* bixbyite In2O3, Al_In–H_i complex, charge state +1, at the In site with 6 O neighbors at 2.18 Å: r²SCAN (remark: such values missed their lab check, which had only other elements) initial-state In 3d BE shift vs. pristine bulk (one atom, 2.8 Å from defect center) 0.50 eV, initial-state In 3d BE shift vs. pristine bulk (one atom, 2.9 Å from defect center) 0.35 eV, initial-state In 3d core-level binding-energy shift relative to the perfect crystal (single atom 3.1 Å from the defect center, lower value of the 2 inequivalent sites at that distance) 0.35 eV, initial-state ΔEB(In 3d) w.r.t. perfect crystal (one atom at r = 3.1 Å from defect center, higher-valued of 2 site types at this r) 0.59 eV, initial-state In 3d BE shift vs. pristine bulk (one atom, 3.3 Å from defect center) 0.67 eV, initial-state In 3d BE shift vs. pristine bulk (one atom, 4.0 Å from defect center) 0.35 eV